one In atom on free-standing pristine graphene, at 6% biaxial tension (where it lands) was studied in r²SCAN+rVV10, where its atoms-in-molecules (AIM) charge on In equals 0.71 e and its r_min(In–C) equals 2.82 Å. A surface In atom (bonded to 5 O, and to Cl of the adsorbate; 0.8 Å below the adsorbate-free surface's top heavy atom) beside reacted ZrCl4 (split into Cl3Zr (on In and O) and Cl (on In)) on (111)-oriented bixbyite In2O3 with a bare surface (coverage 0.56 per nm²) was studied in r²SCAN on r²SCAN+rVV10 geometries (remark: other products may be lower), where its initial-state Bader charge of In (no core hole) equals 1.90 e and its Q_Bader of In (final state, incl. core-hole charge) equals 2.31 e.